{"formula": "a-SiO₂, 1.4 free OH per square nanometre", "case": "ligand transfer O* + SiF4 → O-SiF3* + F*, which hands F to a top Si atom (originally bonded to 4 O), 1.45 nm² cell", "xc": "r²SCAN+rVV10", "remark": "not checked against measurements; one patch of a glass that a learned potential made; the site is in a strained three-membered ring; the surface is metastable, as it has a lower form", "activation barrier (from the adsorbed state) [eV]": 0.94, "transition-state energy (relative to the separated reactants) [eV]": 0.41, "reverse barrier [eV]": 2.35, "overall barrier (largest rise from any state to a later one) [eV]": 0.94}